{"formula": "tetragonal PRh5Ti", "sg": "P4/mmm", "xc": "r2SCAN", "density of states at the Fermi level [per eV per atom]": 0.52}